Calculations on YAlO3 (space group Pnma) with r2SCAN with HSE06 band edges yield a p type limit above valence band of 0.87 eV and a n type limit below conduction band of 1.70 eV.